DFT results

We ran rev-vdW-DF2 on CH2NC* → CH2* + CN* on Si-terminated CoSi2(111) (remark: this method missed its lab check) and found that its forward barrier Ea,fwd, referenced to the adsorbed reactant is 1.06 eV. We ran r2SCAN+rVV10 on the polar Pca2₁ phase of HfO2 with 3.12 cat.% Co and compensating vacancies on 1.56% of O sites (stress-free, one quasi-random Hf31CoO63 cell, uniform polarization reversal with oxygen crossing the cation planes, through Pbcm) and found that its volume per cation at the transition state is 32.37 Å^3 and its calculated VBM–CBM gap (at the transition state) is 2.0 eV. We ran r2SCAN+rVV10 on a surface Al atom (bonded to 6 Ru and 4 Al, and to Cl of the adsorbate; level with the adsorbate-free surface's top heavy atom) beside reacted TiCl4 (split into Cl3Ti (on Al and Ru) and Cl (on Al and Ru)) on bare RuAl(110) (coverage 1.00 per nm²) (remark: other products may be lower) and found that its d_min(Al–Ru) is 2.52 angstrom, its longest Al–Ru bond length is 2.69 angstrom, its lower end of the Al–Al bond-length range is 2.93 angstrom, its largest bond length d(Al–Al) is 2.99 angstrom and its substrate–adsorbate bond distance d(Al–Cl) is 2.41 angstrom. When a free-standing (0001) film of 2 cation layers cut from wurtzite (P63mc) ZnO (2×2 cell, with 1 × (O²⁻ added on the positive face and O²⁻ taken off on the negative face) per 36 Å² cell, faces named by its polarization as cut) is calculated with r2SCAN on r2SCAN+rVV10 geometries (remark: not checked against measurements; the film left that phase as it relaxed, and what it became depends on the search; the phase may yet survive in DFT; rough, as the bare film leaves this phase), the formation energy per surface charge pair, referenced to the bare film (negative values are favorable) is -0.039 eV. When the point defect Mg_Hf in monoclinic HfO2 (in its lowest form at each charge) is calculated with DD-r2SCAN (remark: not checked against measurements), the (0/2-) level relative to the valence band maximum is 1.69 eV, the pressure coefficient of the (0/-2) transition level relative to the valence band maximum is 8 meV/GPa and the pressure coefficient of the (0/-2) transition level relative to the conduction band, as depth below the CBM is -1 meV/GPa. We ran RPBE//rev-vdW-DF2 on MoO2Br2* dissociation to MoOBr2* + O* on NH/Mo(110) with 10.7 NH species/nm² (1.12 nm² cell) (remark: the layer rearranges into a higher form than its reference, and a lower one may exist; no saddle, and the path may rise further) and found that its Ea along the proposed path (from the adsorbed reactant) is 0.95 eV and its top of the proposed energy profile, with the gas-phase reactant as the zero of energy is -0.14 eV. We ran hybrid DFT (HSE06) on H_i-P_Si in beta-Si3N4 (charge +1, spin 1/2, about C1 symmetry, nucleus: N with 1 P at 1.66 Å and 2 Si at 1.79 Å, 2.47 Å from the atom with the most spin) (remark: this charge is never the stable one) and found that its atomic p spin population ρp (PAW sphere) is 0.022 electrons. When one CO molecule in OSG (SiCOH) with one methyl group per three Si atoms (modeled as Si30C10O55H30) (at one cell's lowest site, centred 2.58 Å from the nearest atom of the undisturbed glass, closest contact C to H 2.69 Å) is calculated with r2SCAN on r2SCAN+rVV10 geometries (remark: not checked against measurements; the glass is a bond-switching model), the gas insertion energy E_ins (w.r.t. the free gas, negative for binding) is -0.05 eV. We ran r2SCAN ΔSCF on r2SCAN+rVV10 geometries on a C atom (bonded to H and 2 C; C-C 1.35 to 1.46 Å; the higher in binding energy of 2 such) of gaseous 1-isopropylcyclopentadiene (iPrCpH) (isolated molecule) and found that its C 1s BE (vs. E_vac, one-point calibration to experiment) is 290.04 eV, its carbon 1s core-electron binding energy shift (ΔCEBE) from C bonded to 4 H in gaseous CH4 is -0.80 eV, its C 1s binding-energy shift excluding final-state relaxation, relative to C coordinated to 4 H in gaseous CH4 is 0.40 eV and its core-hole screening part of the C 1s CLS relative to C coordinated to 4 H in an isolated CH4 molecule is -1.20 eV. When a dangling bond on a Si atom with two Si-Ge bonds and one Si-Si bond near the interface of a HfO2/SiO2 gate stack on Si0.75Ge0.25(001) pseudomorphically strained to Si (0.6 Å into the Si0.75Ge0.25 from interface 4, the lower (001) face of Si0.75Ge0.25 against SiO2, total charge 0, reaction: Si-H → bare Si + H in a nearby bond) is calculated with RPBE + transition-state theory with a kT/h prefactor (remark: one path at one site in one model; the same calculation in HSE06 missed its lab check), the log₁₀ of the forward reaction rate (s⁻¹) including zero-point energy at 125 °C is -15.2, the log₁₀ of the forward reaction rate (s⁻¹) including zero-point energy at 400 °C is -3.5, the log10 of the reverse-reaction rate per second with zero-point vibrational energy correction, 125 °C is 4.3 and the log10 of the reverse-reaction rate per second with zero-point vibrational energy correction, 400 °C is 8.0. When the reaction GeH4(g) + Cl* → GeH3* + HCl(g) (exchange with a surface group; the two bonds swap partners) at a surface Si atom on Cl-passivated Si(001)-(2×1) (2.36 nm² cell) is calculated with r2SCAN+rVV10, the d(Ge-Si) of the new bond, product is 2.39 angstrom. We ran TASK on r2SCAN+rVV10 geometries on a shorted capacitor of tetragonal (P4mm) PbTiO3 (001) between Pt(001) electrodes (17 cation planes thick, ending in TiO2, fcc Pt strained to fit the film, abrupt single-domain model) (remark: the same calculation in HSE06 missed its lab check) and found that its Φn (P pointing away from the interface) is 1.04 eV, its electron barrier Φe at the interface with positive bound polarization charge is 0.48 eV, its hole barrier Φh at the interface with negative bound polarization charge is 1.49 eV and its φBp at the interface where P points from the film into the electrode is 2.05 eV. We ran HSE06 on r2SCAN geometries on a Zn atom (bonded to 5 O at 1.97 to 2.13 Å) in amorphous InGaZnO4 (cooled at 3 K/ps) (defect-free, quenched sample 4) (remark: such values missed their lab check; a learned potential made the glass; the sign means little, as η is near 1) and found that its ⁶⁷Zn quadrupole coupling constant (C_Q) is 14.0 MHz. When HCl on α-quartz SiO2(0001) with 9.7 F per nm² (coverage 0.70 per nm², intact) is calculated with RPA+rSE@PBEsol//r2SCAN+rVV10 (remark: not checked against measurements), the E_ads (negative for stable adsorption) is -0.18 eV. We ran ωB97M-V//ωB97X-D3(BJ) on gaseous TeCl(SMe) (name: chloro(methanethiolato)tellurium) (remark: not checked against measurements) and found that its ionisation energy (vertical) is 8.57 eV, its IE_ad is 8.33 eV, its vertical electron affinity (VEA) is 0.51 eV and its adiabatic electron affinity (AEA) is 1.82 eV. We ran DFT (PBEsol) on O-deficient, Ga-doped monoclinic ZrO2 (P21/c), 6.25% of cation sites holding Ga and 1.56% of O sites empty for charge neutrality (clamped to the polar phase's (001) plane at -3% biaxial strain, in its own lowest orientation, one quasi-random Zr30Ga2O63 cell) (remark: not checked against measurements) and found that its pseudocubic lattice parameter, shortest axis is 4.890 angstrom, its intermediate edge length of the pseudocubic cell is 5.090 angstrom and its longest cell edge in the pseudocubic setting is 5.418 angstrom. We ran DFT (PBEsol) on the noncentrosymmetric orthorhombic Pca2₁ polymorph of ZrO2 ((101) film at +2% biaxial strain, single domain, axis 1 the long one and 3 along the polarization as counted from fluorite) (remark: not checked against measurements) and found that its elastic constant C11 is 305 GPa, its elastic constant C22 is 373 GPa, its elastic constant C33 is 358 GPa, its elastic constant C23 is 115 GPa, its elastic constant C13 is 88 GPa and its elastic constant C12 is 105 GPa. We ran PBE0-D3(BJ) on a saddle from the learned potential OrbMol-v2 on the gas-phase ligand exchange Ru(Me-amd)2(CO)2 + AlH3 → RuH(Me-amd)(CO)2 + AlH2(Me-amd) (Me-amd: N,N'-dimethylacetamidinate) (remark: not checked against measurements; DFT didn't confirm this saddle) and found that its saddle-point electronic energy relative to the reactant asymptote on the singlet PES (step 2 of 2) is -209.1 kJ mol⁻¹. When α-HgNa (r2SCAN structure, axes c < a < b) is calculated with hybrid DFT (HSE06), the G/A (ballistic) across (001) is 0.471 ×10¹⁵ S/m², the G/A (ballistic) across (100) is 0.441 ×10¹⁵ S/m², the G/A (ballistic) across (010) is 0.276 ×10¹⁵ S/m², the G/A (ballistic) across (110) is 0.410 ×10¹⁵ S/m², the G/A (ballistic) across (101) is 0.485 ×10¹⁵ S/m² and the G/A (ballistic) across (011) is 0.444 ×10¹⁵ S/m². When polar Pca2₁ HfO2 with cation-site fractions of 6.25% In and 6.25% Nb (stress-free, one quasi-random Hf28In2Nb2O64 cell) is calculated with DFT (r2SCAN) (remark: not checked against measurements), the average ion-clamped dielectric constant ε∞ is 4.81. When a pair of neutral Kr and Ag atoms in vacuum (lowest electronic state found, relative to the separate atoms) is calculated with scalar-relativistic MP2 (remark: not checked against measurements), the pair interaction energy at an interatomic distance of 0.45 Å is 3455.5 eV, the pair interaction energy at an interatomic distance of 0.5 Å is 2480.7 eV, the pair interaction energy at an interatomic distance of 0.7 Å is 839.4 eV, the pair interaction energy at an interatomic distance of 0.8 Å is 517.0 eV, the pair interaction energy at an interatomic distance of 0.9 Å is 316.1 eV and the pair interaction energy at an interatomic distance of 1 Å is 195.0 eV. We ran ωB97M-V//ωB97X-D3(BJ) on the reaction BHF⁺(g) → BF(g) + H⁺(g) (remark: not checked against measurements) and found that its energy of dissociation at 0 K is 7.57 eV. When the point defect O_i in Al2Cu (I4/mcm) (under 1 bar of O2, if no compound forms) is calculated with DFT (r2SCAN) (remark: not checked against measurements; beyond the dilute limit, so only a formal value), the log10 of the oxygen solubility (atoms per host atom) at 100 °C is 49.1, the log10 of the oxygen solubility (atoms per host atom) at 400 °C is 24.9 and the log10 of the oxygen solubility (atoms per host atom) at 800 °C is 13.8. We ran ωB97M-V without VV10//ωB97X-D3(BJ) on gaseous GeMeI (name: iodo(methyl)germanium) (remark: not checked against measurements) and found that its static isotropic electronic polarizability α_iso is 12.6 Å^3.